First-principles data

crystal, theory, remark, result
amorphous Al49Hf36Y15 oxide, r2SCAN with HSE06's shift, a learned potential made the glass, calculated optical band gap (Tauc) 5.73 eV; real part of the refractive index at 633 nm 1.885
a-(La2O3)0.46(ZrO2)0.54, r2SCAN+rVV10, a learned potential made the glass, volumetric mass density 5.956 g/cc; elastic modulus 94.5 GPa; average cation coordination number 6.52; average bond length d_avg 2.352 Å; formation energy per atom -3.71 eV per atom
a-(Al2O3)0.639(CaO)0.197(SiO2)0.164, r2SCAN with HSE06's shift, a learned potential made the glass, calculated optical band gap (Tauc) 5.63 eV; real part of the refractive index at 633 nm 1.668
a-Ge25As38Te37, r2SCAN+rVV10, a learned potential made the glass, volumetric mass density 5.201 g/cc; elastic modulus 27.5 GPa; CN_avg 2.89; average bond length d_avg 2.583 Å; formation energy per atom 0.0867 eV per atom
a-Ge5Si5Te90, r2SCAN+rVV10, a learned potential made the glass, volumetric mass density 5.451 g/cc; elastic modulus 18.3 GPa; CN_avg 2.39; average bond length d_avg 2.758 Å; formation energy per atom 0.0972 eV per atom
amorphous Ga23Sb7Te70, r2SCAN with HSE06's shift, "a learned potential made the glass; this method failed a lab check: Tauc gap, between like materials", calculated optical band gap (Tauc) 0.638 eV
a-As27S73, r2SCAN with HSE06's shift, a learned potential made the glass, real part of the refractive index at 1550 nm 2.345
amorphous Si71B23Al6 oxide, r2SCAN with HSE06's shift, a learned potential made the glass, calculated optical band gap (Tauc) 7.93 eV; real part of the refractive index at 633 nm 1.467
a-(Al2O3)0.307(SiO2)0.405(HfO2)0.288, DFT (r2SCAN), a learned potential made the glass, static relative permittivity 8.69
a-(SnO2)0.75(HfO2)0.25, r2SCAN with HSE06's shift, a learned potential made the glass, calculated optical band gap (Tauc) 2.95 eV; real part of the refractive index at 633 nm 2.060
a-(Al2O3)0.307(CaO)0.523(SiO2)0.17, DFT (r2SCAN), a learned potential made the glass, static relative permittivity 9.94
a-(Ta2O5)0.266(GeO2)0.354(TiO2)0.241(ZrO2)0.139, DFT (r2SCAN), a learned potential made the glass, static relative permittivity 14.7
a-(HfO2)0.91(SiO2)0.09, DFT (r2SCAN), a learned potential made the glass, static relative permittivity 17.7
amorphous Pb46Ga40Te14 oxide, r2SCAN+rVV10, a learned potential made the glass, volumetric mass density 6.799 g/cc; elastic modulus 40.6 GPa; average cation coordination number 4.35; average bond length d_avg 2.151 Å; formation energy per atom -1.54 eV per atom
amorphous Ge33Te67, DFT (r2SCAN), a learned potential made the glass, static relative permittivity 27.5
a-As22Se57S21, r2SCAN+rVV10, a learned potential made the glass, volumetric mass density 3.856 g/cc; elastic modulus 12.5 GPa; CN_avg 2.22; average bond length d_avg 2.345 Å; formation energy per atom 0.0262 eV per atom
a-(SiO2)0.44(B2O3)0.19(ZnO)0.369, DFT (r2SCAN), a learned potential made the glass, static relative permittivity 5.52
a-Si0.86B0.14O0.203N1.151, DFT (r2SCAN), a learned potential made the glass, static relative permittivity 7.91
amorphous Al91Mg9 oxide, DFT (r2SCAN), a learned potential made the glass, static relative permittivity 8.88
a-(HfO2)0.358(Ta2O5)0.179(TiO2)0.318(Nb2O5)0.146, DFT (r2SCAN), a learned potential made the glass, static relative permittivity 20.0
amorphous Zr52Nb33La15 oxide, r2SCAN+rVV10, a learned potential made the glass, volumetric mass density 5.326 g/cc; elastic modulus 103 GPa; average cation coordination number 6.41; average bond length d_avg 2.156 Å; formation energy per atom -3.41 eV per atom
amorphous In82Zn12Ga6 oxide, r2SCAN with HSE06's shift, a learned potential made the glass, real part of the refractive index at 633 nm 2.153
"a-Si73H27 (at.%, 2.090 g/cc)", r2SCAN with HSE06's shift, a learned potential made the glass; this method failed a lab check: refractive index, real part of the refractive index at 633 nm 3.793
a-(In2O3)0.72(Ga2O3)0.2(Al2O3)0.08, DFT (r2SCAN), a learned potential made the glass, static relative permittivity 13.3